Calculated properties

rhombohedral NdNaS2 (R-3m, no. 166); r2SCAN; splitting of the top two valence bands: 0.00 eV
CsAmTe2 (R-3m); r2SCAN+rVV10; principal EFG component V_zz at the Cs site: -9.17 ×10²¹ V/m²; η_Q(Cs): 0.00; Cs quadrupolar coupling constant C_Q (absolute value): 0.760 MHz; Cs NQR frequency ν_NQR (highest line): 0.163 MHz; principal EFG component V_zz at the Te site: 2.35 ×10²¹ V/m²; η_Q(Te): 0.00
CsNaLiBr3 (Cmcm); r2SCAN+rVV10; CBM effective mass: 0.36 mₑ
Sr2HfO4 (P42/ncm); r2SCAN; splitting of the top two valence bands: 0.00 eV
SrRhAl5 (P4/mmm); r2SCAN; Im ε_inter at ħω = 0.5 eV: 32; Im ε_inter at ħω = 0.75 eV: 33; Im ε_inter at ħω = 1 eV: 29; Im ε_inter at ħω = 1.25 eV: 25; Im ε_inter at ħω = 1.5 eV: 23; Im ε_inter at ħω = 2 eV: 24
D03 CoFe3; r2SCAN; theoretical band-gap energy: 0.00 eV
TlCoInF6 (C2/m); r2SCAN+U; principal EFG component V_zz at the Tl site: -15.2 ×10²¹ V/m²; η_Q(Tl): 0.29; principal EFG component V_zz at the Co site: 9.22 ×10²¹ V/m²; η_Q(Co): 0.52; Co quadrupolar coupling constant C_Q (absolute value): 93.7 MHz; Co NQR frequency ν_NQR (highest line): 19.5 MHz
AgMn2I6 (P-31m); HSE06; theoretical band gap in one spin channel: 3.10 eV
tetragonal PtRh6V (P4/mmm, no. 123); r2SCAN; average Bader charge of V: 1.29 e; average Bader charge of Rh: -0.16 e; average Bader charge of Pt: -0.33 e
BaLa2Ta2N6 (I4/mmm); r2SCAN; optical reflectivity R at 450 nm: 28 %; optical reflectivity R at 550 nm: 28 %; optical reflectivity R at 633 nm: 27 %; optical reflectivity R at 650 nm: 27 %
monoclinic KNdP4O12 (potassium neodymium tetraphosphate) (C2/c, no. 15); r2SCAN; m*_h,∥c: 2.4 mₑ
TmVO4 (I41/a); r2SCAN; E_f: -3.31 eV per atom